Computed values

L10 NiFe (P4/mmm); LDA (remark: doubtful: it includes the strain energy of another functional's geometry); relative energy vs. the P4/nmm polymorph: -40.24 meV/atom
LiNiOS (R3m), at 8 GPa; PBEsol; mean atomic volume: 10.1 A^3/atom
Sn2CGe (P3m1), +2% uniaxial strain along [0001]; r²SCAN; mean density of states in a window of roughly ±0.2 eV centred on E_F: 0.225 states/eV per atom; mean Fermi velocity ⟨v_F⟩: 4.043 10⁵ m/s
Ta2AsP (Imm2), +0.5% uniaxial strain along [010]; PBE; lattice parameter a: 3.375 angstrom; b lattice parameter: 3.438 angstrom; lattice constant c: 11.58 angstrom; theoretical density: 11.56 g/cm3; mean nearest-neighbor separation: 2.562 angstrom; smallest first-neighbour distance of tantalum: 2.531 angstrom
Ir2AlSi2 (P-3m1); PBEsol; E_f: -0.64 eV atom⁻¹
Sr3VMnO8 (R3m); PBEsol+U; largest local magnetic moment (spin contribution): 1.612 μB
InAl5As6 (P3m1); HSE06@PBE; calculated lowest direct bandgap: 1.841 eV
alumotantite (AlTaO4), +1% biaxial strain in the (001) plane; PBEsol; electron band mass: 0.88 m_0
Ga6NSb5 (Cm); r²SCAN; mean density of states in a window of roughly ±0.4 eV centred on E_F: 0.162 states/eV per atom
In2Ga2SSe3 (P3m1), +1% uniaxial strain along [1-100]; PBE+D3(BJ); calculated electronic band gap: 0.35 eV
MgSc2Ga2 (P4/mbm), +1.5% biaxial strain in the (001) plane, other dimensions held; r²SCAN; mean density of states in a window of roughly ±0.2 eV centred on E_F: 0.646 states/eV per atom
Ca2TiSnO6 (P4/mmm), at 9 GPa; r²SCAN; calculated lowest direct bandgap: 3.035 eV
Tl3TaSe4 (I-43m); PBE; wavenumber of the lowest-lying optical phonon at the Brillouin zone centre (negative if imaginary): 25.82 cm^-1; direction-averaged optical dielectric constant: 7.302; polarization-averaged long-wavelength refractive index: 2.702; birefringence Δn (n_e − n_o): 0.000
C, atomically thin sheet, -0.5% uniaxial strain in its plane, at right angles to a shortest lattice vector; PBE; wavenumber of the lowest-lying optical phonon at the Brillouin zone centre (negative if imaginary): 874.4 cm^-1
ScSbSe2Te (R3m); PBE+D3(BJ); B_0: 38 GPa
Sn2Ge5Si (Pm), +1.5% uniaxial strain along [100]; PBEsol; calculated electronic band gap: 0.00 eV
Ta2VRu3Si3 (Amm2); PBEsol; theoretical density: 10.51 g/cm3; mean nearest-neighbor separation: 2.471 angstrom; lattice parameter a: 3.697 angstrom; b lattice parameter: 10.79 angstrom; lattice constant c: 6.342 angstrom; mean Ta-site bond distance (CN = 11): 2.788 angstrom
CdHgTe2 (P3m1), -3% uniaxial strain along [11-20], other dimensions held; PBEsol+D3; calculated lowest direct bandgap: 0.327 eV
InBN2 (P-6m2); LDA; E_f: 0.81 eV atom⁻¹
Al3InP2As2 (Fmm2); HSE06@PBE; calculated lowest direct bandgap: 2.134 eV
AlB3N4 (C2/m), at 6 GPa; r2SCAN+D3(BJ); mean atomic volume: 8.6 A^3/atom
Gd2Fe15Co2 (R-3m); PBE+U; magnetic moment: 1.27 μB/atom
LaBiAl2O6 (P4/mmm); r²SCAN (remark: doubtful); electron band mass: 0.44 m_0
Cu2Tl2SSe3 (C2); r²SCAN (remark: doubtful: it includes the strain energy of another functional's geometry); E_f: -0.30 eV atom⁻¹